Computed values

AlBN2 [R3m], at 5 GPa / hybrid DFT (HSE06) / calculated direct band gap: 5.207 eV
RbYS2 [R-3m] / PBE0-1/3 / calculated direct band gap: 5.338 eV
tetragonal Cl₂O [I4₁/amd, #141] / evGW0@r2SCAN / calculated direct band gap: 4.482 eV
monoclinic zinc nitride (ZnN₆) [P2₁/c, #14], +1.5% axial strain in the [010] direction / HSE06+D3(BJ) / calculated direct band gap: 5.372 eV
tetragonal AsBSi₂ [I4̄2d, #122], +1.5% (001) biaxial strain / GW (G₀W₀@HSE06) / calculated direct band gap: 0.752 eV
triclinic Au₂HPS₄ [P1, #1], +3% (001) biaxial strain / hybrid DFT (HSE06) / calculated direct band gap: 3.284 eV
GaVO4 [I-4], at 2 GPa / hybrid DFT (HSE06) / calculated direct band gap: 5.184 eV
ZrRhAs [F-43m] / DFT (LDA) / calculated direct band gap: 1.469 eV
SnGe2O6 [P-31m] / hybrid DFT (HSE06) / calculated direct band gap: 3.493 eV
monoclinic LuNbO₄ (lutetium niobate) [C2/m, #12], lattice parameters set to GaNbO₄ values / hybrid DFT (HSE06) / calculated direct band gap: 5.476 eV
orthorhombic CClN [Pmmn, #59], external pressure of 1.5 GPa / HISS / calculated direct band gap: 8.136 eV
triclinic In₂O₃S₃Si₂ [P1, #1] / B3PW91 / calculated direct band gap: 3.254 eV
tetragonal Al₂GeSe [I4̄2d, #122], +2% (001) biaxial strain / DD-RSH-CAM / calculated direct band gap: 1.897 eV
orthorhombic P₂Te₅ [Fdd2, #43] / BLYP / calculated direct band gap: 0.692 eV
RbTaF6 [Fm-3m], +3% uniaxial strain along [111], other dimensions held / r2SCANh / calculated direct band gap: 8.275 eV
HgZn3S4 [P-43m] / GW (G₀W₀@HSE06) / calculated direct band gap: 2.668 eV
tetragonal Ag₂HfLiNaS₄ [P4̄2m, #111] / GW (G₀W₀@r2SCAN) / calculated direct band gap: 3.808 eV
trigonal indium aluminum antimonide (InAl₃Sb₄) [P3m1, #156], +2% (112̄0) biaxial strain / PBE0 / calculated direct band gap: 1.776 eV / strain energy: 8.416 meV atom⁻¹ / direction-averaged in-plane stress σip (positive for tension): 2.162 GPa
tetragonal lithium strontium copper oxide (LiSr₂CuO₄) [P4/mmm, #123], lattice parameters set to LiSr₂AgO₄ values / AM05 / calculated direct band gap: 0.619 eV
MgPb2S2Se [I4/mmm] / hybrid DFT (HSE06) / calculated direct band gap: 1.787 eV / median energy of optical excitations: 4.361 eV
tetragonal GeLa₂MoO₈ [I4̄, #82], +1.6% (001) biaxial strain / DFT (r2SCAN) / calculated direct band gap: 2.966 eV
YGaCO [R-3m], -1.5% uniaxial strain along [1-100] / hybrid DFT (HSE06) / calculated direct band gap: 2.511 eV
monoclinic Mg₃S₂Se₄Zn₃ [Cm, #8], lattice parameters set to Cd₃Zn₃S₂Se₄ values / v2-sregTM / calculated direct band gap: 2.101 eV
NaCaLaBr6 [P3] / DFT-PBEsol / calculated direct band gap: 3.282 eV
tetragonal strontium barium oxide (Sr₄BaO₅) [I4/mmm, #139] / DFT-PBEsol / calculated direct band gap: 2.085 eV
cubic HNTi [F4̄3m, #216] / hybrid DFT (HSE06) / calculated direct band gap: 1.413 eV
trigonal cadmium mercury zinc selenide (CdHg₃Zn₂Se₆) [P3m1, #156] / TASK / calculated direct band gap: 0.774 eV
monoclinic Na₃SSe₃Ta [Cm, #8] / hybrid DFT (HSE06) / calculated direct band gap: 3.487 eV
K6AgAuO2 [P-6m2] / mTASK / calculated direct band gap: 2.254 eV
elpasolite Cs₂F₆GaK, lattice parameters set to Rb₂KGaF₆ values / DD-r2SCANH / calculated direct band gap: 12.10 eV
trigonal CHf₂N₄ [P3̄m1, #164] / PBE0 / calculated direct band gap: 4.638 eV
triclinic yttrium aluminum gallium oxide (Y₄Al₃GaO₁₂) [P1̄, #2] / B3LYP / calculated direct band gap: 7.456 eV